amorphous In-Zn oxide (In:Zn = 5:1), In atom (bonded to 5 O; 3.45 Å from the defect) at interstitial H (charge -1; as H on metal; nearest metals Zn at 1.7 Å, In at 2.2 Å, In at 2.4 Å, Zn at 3.1 Å and In at 3.1 Å) / r2SCAN meta-GGA (remark: not checked against measurements; a learned potential made the glass; usually not the lowest form at this charge; includes a lasting rearrangement of the glass; without the cell's charged background, about 0.2 eV higher per unit of positive charge; with the core hole its sign may differ) / initial-state ΔBE(In 1s) vs. the In mean in the defect-free film 0.21 eV / In 1s binding energy shift in the initial-state approximation, relative to the same atom without the defect 0.24 eV
the aqueous cleavage of the Zn-Te bond of Zn(OH)(H2O)2-TeH (a cluster model of ZnTe) by HBr, 3 further explicit waters, etchant at 1 mol/L, its parts already together, a path on which the metal first binds the new group / PBE0-D3(BJ)/SMD//B3LYP-D4 (remark: this method missed its lab check; includes the metal's uptake of water; the metal may hold too few waters) / relative Gibbs energy of the pre-reactive complex (25 °C, separated reactants as zero) -61.0 kJ mol⁻¹ / G(TS1) − G(separated reactants) for Zn–Br formation at 25 °C -44.9 kJ mol⁻¹ / ΔG of the intermediate vs. separated reactants (bond intact, new ligand other than H2O on the metal, 25 °C) -78.4 kJ mol⁻¹ / ΔG(isolated reactants → transition state 2) for cleavage of the Zn–Te bond at 25 °C -23.4 kJ mol⁻¹ / product-complex free energy at 25 °C, referenced to the free reactants -29.1 kJ mol⁻¹